Simulation summary

HSE06, with the vacuum from r2SCAN+rVV10 predicts that the (110) facet of PbCuAsS3 (#31) has an ionisation energy by HSE06 of 5.65 eV and an electron affinity by HSE06 at the most stable face of 3.97 eV.

GGA-PBE gives the (100) facet of CsPt4Ge4 (#87) a surface energy of 0.5 J/m2.

r2SCAN+D4 gives copper aluminum telluride (#111) a net moment of 0.0 μB/atom.

r²SCAN gives BaPtSi (#198) an energy of formation of -1.1 eV/atom.

GGA-PBEsol predicts that InPO4 (I41/amd) has an energy of formation of -2.0 eV/atom.

r²SCAN predicts that the (0001) facet of Mg2PtF2 (#164) has a surface energy of 0.1 J/m2.

r2SCAN+rVV10 gives zinc-blende BeSe (F-43m) a density of 4.28 g/cm³, an energy above competing phases of -943 meV/atom and a cohesive energy of 4.24 eV/atom. As measured, BeSe (F-43m) has a density of 4.315 g/cm³ (sphalerite) and a cohesive energy of 725 kJ/mol, or 3.76 eV per atom (heats of formation).

a learned potential, on slabs that it relaxed and DFT didn't predicts that YSF (P-3m1) has a mean surface energy of the equilibrium shape, from slabs that a learned potential relaxed and DFT didn't of 0.90 J/m², a share of the equilibrium shape on its main form of face, from slabs that a learned potential relaxed and DFT didn't of 47 %, a flatness of the equilibrium shape, from slabs that a learned potential relaxed and DFT didn't of 1, an elongation of the equilibrium shape, from slabs that a learned potential relaxed and DFT didn't of 2.17 and a sphericity of the equilibrium shape, from slabs that a learned potential relaxed and DFT didn't of 0.84.

PySCF (PBE0-D3 in an embedded cluster) gives N2/NaF(001) (ε = −2%) a binding energy of 0.0753 eV.

r2SCAN+rVV10 predicts that the (001) facet of La3Ac2Ni6Si6 (#139) (no spin) has a surface energy of 0.5 J/m2.

rev-vdW-DF2 gives TiSeS (#156) a volume of 21 Å³/atom.

r²SCAN gives Ba2Ac2CuGa3 (#25) a net moment of 0.0 μB/atom.